DFT results

| crystal | symmetry | system | theory | remark | result |
|---|---|---|---|---|---|
| low-density amorphous InGaZnO₄ (5.24 g/cm³) | - | Ga atom (neighbours O at 1.83, 1.89, 1.97, 1.99 and 2.02 Å; nearest metal Ga at 2.81 Å; 6.76 Å from the defect) at an O vacancy holding one H (charge 0; as H on metal; the missing O was bonded to 2 Ga and 1 Zn; nearest metals Zn at 1.8 Å, Ga at 2.0 Å, Ga at 2.8 Å, Ga at 3.7 Å and Ga at 4.0 Å) | HSE06 on r2SCAN geometries | a learned potential made the glass; this form is never the stable one in HSE06 | s-like net spin within the atom's PAW radius 0.003 electrons; spin-up minus spin-down p occupancy of the atom's PAW sphere 0.001 electrons; d spin density integrated over the atom's PAW sphere 0.001 electrons |
| monoclinic hafnium oxide | P2₁/c, monoclinic | nearest-neighbor Sn_Hf–C_O pair, on the O site with 3 Hf neighbours at a mean 2.08 Å, net spin 2 μB at charge 0 and 1 μB at charge -1, in a metastable form at charge -1 | DD-r2SCAN | one charge is never the lowest (negative U); the spin is unsure | trap level E_t − E_v (0/-) 3.67 eV; trap depth E_c − E_t (0/-) 2.91 eV |
| rutile titanium dioxide | - | nearest-neighbor Hᵢ–Al_Ti pair, charge -1, spin 1/2, about C1 symmetry, nucleus: H with 1 O at 0.98 Å, part of the defect, 5.56 Å from the atom with the most spin | HSE06 hybrid DFT | - | isotropic hyperfine constant a of the ¹H nucleus 0.00 MHz; axial component b of the ¹H hyperfine tensor (with A∥ = a + 2b) 0.38 MHz; spin density integrated over the atom's Voronoi cell 0.000 electrons |
| ordered Hf₀.₅Zr₀.₅O₂ | Pc, monoclinic | point defect Pt_Hf, polar orthorhombic phase, Hf and Zr in alternate (001) planes, charge -3, spin 1/2, about C1 symmetry, nucleus: Hf with 7 O at 1.99 to 2.29 Å, 3.21 Å from the atom with the most spin | HSE06 hybrid DFT | this charge is never the stable one | spin density integrated over the atom's Voronoi cell -0.005 electrons; d-projected spin magnetization within the atom's PAW sphere -0.005 electrons |